DFT results

compound & space group & case & functional & remark & result & observed \\
\hline
Mg1 O2 Zn1 & No. 156 & point defect Vac(O)[0] (next to 1 Mg and 3 Zn), 36-site supercell & PBEsol & - & mean radial displacement of the defect's first coordination shell (positive outward) -0.128 Å; maximum displacement of a host atom from its unrelaxed position 0.225 Å & - \\
Hf1 S1 Se1 & No. 8 & two-dimensional (2D) nanosheet, 1-layer-thick film & PW91 & - & electron affinity 5.09 eV & - \\
TiB & Pnma & - & PBE & - & ΔHf -0.84 eV atom⁻¹ & formation enthalpy = -160.2 kJ/mol (orthorhombic, 298 K) \\
Co1 Mn1 & No. 166 & (10-10)-oriented surface, slab thickness = 4.9 Å & PBEsol & doubtful & workfunction 4.73 eV & - \\
zincblende HgSe & No. 216 & (110)-oriented surface, slab thickness = 11.1 Å & PBE & - & electron affinity 5.01 eV & - \\
TiTaSi2 & R-3m & (11-20) surface, 3.6 Å film & PBE & - & electronic density of states near the Fermi level (within about 0.2 eV) 0.627 states/eV per atom & - \\
Ga1 In3 Se3 Te1 & No. 8 & two-dimensional (2D) nanosheet, layer count 2 & PBE+D3(BJ) & doubtful & electron affinity 4.61 eV & - \\
C3 Hf1 Ta2 & No. 10 & point defect Nb(Ta) (site 2 of 3), 25% Nb-doped & r2SCAN & - & electronic density of states near the Fermi level (within about 0.4 eV) 0.272 states/eV per atom & - \\
Hf2 In2 O7 & No. 12 & - & SevenNet-0 (machine-learned potential) & - & V/N 15.5 Å^3/atom & - \\
Pt1 Zn1 Zr4 & No. 12 & (100)-oriented surface, slab thickness = 5.4 Å & LDA & doubtful: it includes the strain energy of another functional's geometry & γ_surf 2.43 J m-2 & - \\
C2 Hf1 Ti1 & No. 123 & (110)-oriented surface, slab thickness = 8.9 Å & PW91 & - & electronic density of states near the Fermi level (within about 0.2 eV) 0.173 states/eV per atom & - \\
Ge1 S1 Se3 Sn1 & - & two-dimensional (2D) nanosheet & PBE & doubtful & ionization potential (IP) 5.77 eV & - \\
SnF4 & I4/mmm & In substituting for Sn, 1 in 5 & r2SCAN+D3(BJ) & - & total spin magnetic moment of the cell 1 Bohr magnetons; largest local spin magnetic moment μ_spin 0.289 Bohr magnetons & - \\
Ta2NbN3 & P-62c & - & PBEsol & - & electronic density of states near the Fermi level (within about 0.4 eV) 0.113 states/eV per atom; Hill-averaged shear modulus GH 190.5 GPa; aggregate Young's modulus Y (VRH) 476.8 GPa; elastic stiffness constant C11 545.5 GPa; elastic stiffness constant C12 221.5 GPa; elastic stiffness constant C13 164.4 GPa & - \\
N1 Ti1 & No. 139 & point defect S(N), -0.75% (001) epitaxial strain, dopant fraction 1/16 & PBEsol & - & electronic density of states near the Fermi level (within about 0.4 eV) 0.395 states/eV per atom & - \\
Ca1 Hf1 O6 Pb1 Zr1 & No. 160 & - & PBE & doubtful & conduction-band effective mass 0.47 m_e & - \\
S5 Se1 W3 & - & two-dimensional (2D) nanosheet & optB88-vdW & doubtful & electron affinity 3.98 eV & - \\
C3 Ge1 Si4 & No. 215 & point defect B(Si), substitution level 1/32 & LDA & doubtful: it includes the strain energy of another functional's geometry & substitutional energy 1.51 eV & - \\
Cu2 Sb2 Sr1 & No. 129 & (100)-oriented surface, slab thickness = 4.5 Å & PBEsol & - & γ_surf 0.65 J m-2 & - \\
CuPt-ordered InGaAs2 & No. 160 & point defect In(Ga)[0], 28-atom supercell, elemental reference states & LDA & doubtful: it includes the strain energy of another functional's geometry & formation energy 0.05 eV & - \\
Al4 Cu5 Ir1 & No. 12 & - & PET-OMat-S (machine-learned potential) & - & Hill-averaged shear modulus GH 29.41 GPa; aggregate Young's modulus Y (VRH) 81.63 GPa; isotropic Poisson ratio (VRH) 0.388; polycrystalline longitudinal elastic wave velocity vl 4.689 km s⁻¹; polycrystalline transverse sound velocity 2.006 km s⁻¹; elastic-constant Debye temperature TD 279.8 K & - \\
Bi2 O2 Se1 & No. 139 & (101)-oriented surface, slab thickness = 7.4 Å & PBEsol & - & electron affinity 3.07 eV & - \\
Cr1 Hf3 N4 & No. 123 & - & SCAN & - & electronic density of states near the Fermi level (within about 0.4 eV) 0.293 states/eV per atom; spin polarization near EF 15.15 %; largest local spin magnetic moment μ_spin 2.923 Bohr magnetons & - \\
Ni2GeSi & - & (100) film, about 9 Å thick, with Pt for the outermost Ge & r2SCAN & - & workfunction 5.08 eV & - \\
Pt1 Sb2 & No. 164 & (11-20)-oriented surface, slab thickness = 7.9 Å & PBE & - & workfunction 4.56 eV & - \\
As1 Ga1 In3 P3 & No. 6 & - & MACE-MPA-0+D3(BJ) (machine-learned potential) & - & V/N 25.1 Å^3/atom & - \\
Co1 Fe1 & No. 166 & - & PBEsol & - & total magnetic moment per atom 2.06 μB per atom & Co1 Fe1 (Pm-3m): saturation moment per atom = 2.42 μB (ordered alloy) \\
Al3 Ga1 N2 P2 & No. 36 & - & PET-MAD-S 1.6+D3(BJ) (machine-learned potential) & - & ΔHf -0.85 eV atom⁻¹ & - \\
As1 In3 P1 Sb1 & No. 156 & (11-20)-oriented surface, slab thickness = 6.5 Å & PBE & doubtful: it includes the strain energy of another functional's geometry & γ_surf 0.41 J m-2 & - \\
Pb3 S1 Se1 Te1 & No. 156 & - & HSE06@PBE & - & calculated band gap 0.70 eV & - \\
Ge1 O6 Si2 & No. 5 & - & PBE & - & ε(0) 5.1 & - \\
Mg1 O4 Zn3 & No. 160 & (11-20)-oriented surface, slab thickness = 4.8 Å & HSEsol & - & ionization potential (IP) 6.88 eV & - \\